{"compound": "defect chalcopyrite CdGa2S4", "space_group": "I-4", "method": "r2SCAN+rVV10", "net spin moment [Bohr magnetons per atom]": 0.00}
{"compound": "Co3 O8 Te1", "space_group": "R-3m", "method": "r2SCAN+rVV10", "remark": "the magnetic order is undecided", "net spin moment [Bohr magnetons per atom]": 0.00}
{"compound": "Li23 N23 Zr12", "space_group": "P31m", "method": "r²SCAN", "net spin moment [Bohr magnetons per atom]": 0.00}
{"compound": "As2 O5 V1", "space_group": "C2/c", "method": "r2SCAN+U", "net spin moment [Bohr magnetons per atom]": 0.00}
{"compound": "N2 Sn1 Sr1", "space_group": "P4/nmm", "method": "r²SCAN", "net spin moment [Bohr magnetons per atom]": 0.00}
{"compound": "B1 Fe4 Pa1", "space_group": "P6/mmm", "method": "r²SCAN", "net spin moment [Bohr magnetons per atom]": 0.00}
{"compound": "Mg5Pt6In", "space_group": "P4/mmm", "method": "GGA-PBEsol", "net spin moment [Bohr magnetons per atom]": 0.00}
{"compound": "spinel ZnCo2S4", "method": "r²SCAN", "net spin moment [Bohr magnetons per atom]": 0.00}
{"compound": "Au2 C7 Ta8", "space_group": "P-3m1", "method": "r²SCAN", "net spin moment [Bohr magnetons per atom]": 0.00}
{"compound": "Ba3 Ge1 Nb32 O56", "space_group": "P1", "method": "r²SCAN", "net spin moment [Bohr magnetons per atom]": 0.00}
{"compound": "Al3 N4 Ta1", "space_group": "P3m1", "method": "r²SCAN", "net spin moment [Bohr magnetons per atom]": 0.00}
{"compound": "Bi2 Se4 Sr1", "space_group": "Pnma", "method": "r2SCAN+rVV10", "net spin moment [Bohr magnetons per atom]": 0.00}
{"compound": "Ta3CN2", "space_group": "P-62m", "method": "r²SCAN", "net spin moment [Bohr magnetons per atom]": 0.00}
{"compound": "O5 Ti3", "space_group": "C2/m", "method": "HSE", "net spin moment [Bohr magnetons per atom]": 0.00}
{"compound": "O12 Ta3 Tl4 W1", "space_group": "R-3m", "method": "r2SCAN+rVV10", "net spin moment [Bohr magnetons per atom]": 0.00}
{"compound": "In1 N1 O4", "space_group": "Pcca", "method": "rev-vdW-DF2", "net spin moment [Bohr magnetons per atom]": 0.00}